{"formula": "B2CS", "sg": "I-42d", "case": "(110) surface, 10.2 Å film", "xc": "DFT (PBEsol)", "conduction band minimum below the vacuum level [eV]": 4.57}
{"formula": "Li₂O₃Ta", "sg": "C2/m", "case": "(010) slab, film 13.2 angstroms in thickness", "xc": "HSE06 hybrid DFT", "conduction band minimum below the vacuum level [eV]": 2.36}
{"formula": "hexagonal Be₃N₂", "case": "(101̄0) slab, film 9.8 angstroms in thickness", "xc": "HSE06 hybrid DFT", "conduction band minimum below the vacuum level [eV]": 1.79}
{"formula": "BeTlCl3", "sg": "C2/m", "case": "(110) surface, 6.8 Å film", "xc": "HSE06 hybrid DFT", "conduction band minimum below the vacuum level [eV]": 2.17}
{"formula": "Ca₂N₂S", "sg": "C2/c", "case": "(010) slab, film 3.9 angstroms in thickness", "xc": "r2SCAN meta-GGA", "conduction band minimum below the vacuum level [eV]": 2.84}
{"formula": "Sr4CaS5", "sg": "I4/mmm", "case": "(100) surface, 4.2 Å film", "xc": "r2SCAN+rVV10", "conduction band minimum below the vacuum level [eV]": 1.71}
{"formula": "MgZn2S2Se", "sg": "Imm2", "case": "(100) surface, 3.9 Å film", "xc": "HSE06 hybrid DFT", "conduction band minimum below the vacuum level [eV]": 2.97}
{"formula": "orthorhombic CsMnO4", "sg": "Pnma", "case": "(001) surface, 11.9 Å film", "xc": "DFT-LDA", "conduction band minimum below the vacuum level [eV]": 5.08}